rhombohedral Bi2Se3(0001)/rhombohedral BaGeF6(11-20) heterojunction by r2SCAN+rVV10 with HSE06 band edges → valence-band edge of Bi2Se3 above that of BaGeF6 4.89 eV
monoclinic HfZrO4(001) [ferroelectric hafnia (100)] with a tetragonal BiOF(001) overlayer by r2SCAN+rVV10 → work of separation 1.13 J m-2, shortest interatomic distance across the interface 2.24 Å, interface dipole Δ -1.52 eV
tetragonal CuAlS2(110)/tetragonal Si3Ge(112) [diamond structure (110)] heterojunction by r2SCAN+rVV10 with dielectric-dependent hybrid r2SCAN band edges (remark: not checked against measurements) → valence-band edge of CuAlS2 above that of Si3Ge -1.55 eV, conduction-band edge of CuAlS2 above that of Si3Ge 1.08 eV
a-Ca0.7Nb0.3O1.45 on top of InGaP2 by r2SCAN with hybrid band edges (remark: a learned potential made the glass; this method failed its lab check) → conduction band offset (Ca0.7Nb0.3O1.45 relative to InGaP2) 1.477 eV, valence band offset (hole barrier) 2.686 eV